- orthorhombic BeCd2HgSe4 (space group Pmm2): DFT (r2SCAN) (remark: doubtful) directionally averaged hole effective mass (harmonic mean) 0.257 m_e
- RbCuS (space group Cmcm): MS-PBEl E − E(I4/mmm) -23.67 meV per atom
- HfV2S4Se2 (space group P-3m1): r2SCAN+D3(BJ) density 5.184 g/cm3, avg. NN distance rNN 2.450 Å, cell parameter a 3.452 Å, lattice constant c 17.58 Å, average V-site bond length (6 nearest neighbors) 2.452 Å
- orthorhombic Ba4Mg2PtAuSn4 (space group Imm2): HSE12s density of states N(E) averaged over approximately EF ± 0.4 eV 0.624 states/eV per atom
- LiMn3S4F2 (space group P-3m1): hybrid DFT (HSE06) (remark: doubtful: it includes the strain energy of another functional's geometry) ΔEf -1.36 eV/atom
- tetragonal Hf2TiTaN (space group P4/mmm): DFT (PBEsol) lowest zone-center optical phonon frequency (negative if imaginary) 117.3 cm-1
- Cd2In2O5 (space group R3m): DFT (PBEsol) compression modulus 131 GPa
- SiGe (space group P3m1), +3% biaxial strain in the (0001) plane: M05-2X calculated smallest valence-to-conduction band gap at the same k-point 2.361 eV
- PdCuZnAl (space group P4mm): HISS+SOC density of states N(E) averaged over approximately EF ± 0.2 eV 0.216 states/eV per atom, mean magnitude of the group velocity on the Fermi surface 12.53 10⁵ m/s
- hexagonal Lu4C2SSe (space group P-6m2): rVV10 density of states N(E) averaged over approximately EF ± 0.2 eV 0.057 states/eV per atom
- monoclinic Cu2CdSiTeS3 (space group Cm): DFT (PBEsol) compression modulus 75 GPa
- RbCdGaBr6 (space group P312): r2SCAN-L calculated smallest valence-to-conduction band gap at the same k-point 2.717 eV